Computed values

We ran r2SCAN on a B-for-Si substitution (site 2 of 3) in trigonal TiSi3O8 [P3] (1-in-9 replacement) and found that its net spin magnetic moment per cell is 1 μ_B and its max. atomic spin moment ms is 0.189 μ_B. We ran PBEsol on a C-for-N substitution (next to 4 Cr, 1 Mo and 1 Ta) in tetragonal tantalum molybdenum chromium nitride (TaMo2CrN2) [P4mm] (1-in-8 replacement) and found that its DOS near EF (about ±0.4 eV) is 0.546 states/eV per atom, its spin polarization P close to the Fermi level is 21.70 %, its net spin magnetic moment per cell is 6.856 μ_B and its max. atomic spin moment ms is 1.754 μ_B. We ran r2SCAN on a neutral Zn vacancy (site 1 of 2) in CdZnS2 [Pmm2] (24-atom cell) (remark: doubtful: the moment doesn't fit the electron count, so bands are partly filled on this k-mesh) and found that its net spin magnetic moment per cell is 1.557 μ_B and its max. atomic spin moment ms is 0.261 μ_B. When tetragonal Si4CGe3 [P-4m2] is calculated with BEEF-vdW, the DOS near EF (about ±0.4 eV) is 0.075 states/eV per atom.